DFT results

With HSE06 hybrid DFT, we obtain for NiAgCu3Al2 (Cm) a V/N of 13.1 Å^3/atom. With vdW-DF3-opt1, we obtain for hexagonal NaAgLiSb (P6₃mc) a V/N of 21.5 Å^3/atom. Calculations on monoclinic BaSr₃Pt₂I₂ (Pm) with HSE06 hybrid DFT yield a V/N of 34.2 Å^3/atom. Calculations on orthorhombic Sr₃CaS₃O (Amm2) with MACE-MPA-0+D3(BJ) (machine-learned potential) yield a V/N of 23.4 Å^3/atom. With r2SCAN+D3(BJ), we obtain for orthorhombic Rb₂Ag₂TiSe₄ (C222) a V/N of 28.3 Å^3/atom. With DFT-LDA, we obtain for NiCuPb2 (P-3m1) a V/N of 18.3 Å^3/atom. With HSE12s, we obtain for tetragonal TaRhNiCu (I4̄m2) a V/N of 13.2 Å^3/atom. With PBEsol+D3(BJ), we obtain for monoclinic NaLiH₄O₂BrI (Pm) a V/N of 14.3 Å^3/atom. With DFT-LDA, we obtain for tetragonal Rb₂ZnGeTe₄ (I4̄2m) a V/N of 31.6 Å^3/atom. Calculations on tetragonal Rh₃Mg₂In (P4/mmm) with PET-OMat-S (machine-learned potential) yield a V/N of 15.8 Å^3/atom. Calculations on LaInF6 (Fm-3m) (+2% biaxial strain in the (001) plane) with PET-MAD-S 1.6 (machine-learned potential) yield a V/N of 22.3 Å^3/atom. Calculations on MgCdRh2Ge (Cm) with HSE06 hybrid DFT yield a V/N of 17.2 Å^3/atom. Calculations on rhombohedral In₃Al₂P₂Sb₃ (R3m) with HSE06 hybrid DFT yield a V/N of 28.8 Å^3/atom. Calculations on monoclinic ZrWSn₂Se₆S₂ (C2/m) with DFT (PBEsol) yield a V/N of 24.5 Å^3/atom. Calculations on rhombohedral Mg₂Zn₂S₃Te (R3m) (+0.75% biaxial strain in the (0001) plane) with HSE06 hybrid DFT yield a V/N of 23.9 Å^3/atom. Calculations on orthorhombic Ca₂Zn₄Al₃Ga (C222) with DFT (PBEsol) yield a V/N of 18.6 Å^3/atom.